DFT results

Q: What does DFT-HSE06 give for substitutional chromium on the titanium site in tetragonal strontium titanium oxide (charge +1, spin 1/2, about C1 symmetry, nucleus: Sr with 12 O at 2.65 to 2.95 Å, 3.31 Å from the atom with the most spin) (remark: some of the distortion may be the host's own; the isotropic part lacks core polarization)?
A: The principal ⁸⁷Sr hyperfine value (smallest in size) is -0.17 MHz, the principal ⁸⁷Sr hyperfine value (middle in size) is -0.20 MHz and the principal ⁸⁷Sr hyperfine value (largest in size) is -0.58 MHz.

Task: estimate the DFT-HSE06 result for a defect pair of substitutional tungsten on the hafnium site and substitutional strontium on the hafnium site in ordered Hf0.5Zr0.5O2 (No. 7) (polar orthorhombic phase, Hf and Zr in alternate (001) planes, charge -2, spin 1, about C1 symmetry, nucleus: Sr with 8 O at 2.26 to 3.02 Å, part of the defect, 3.71 Å from the atom with the most spin) (remark: the isotropic part lacks core polarization).
Answer: principal ⁸⁷Sr hyperfine value (smallest in size) -0.06 MHz, principal ⁸⁷Sr hyperfine value (middle in size) -0.13 MHz and principal ⁸⁷Sr hyperfine value (largest in size) -0.51 MHz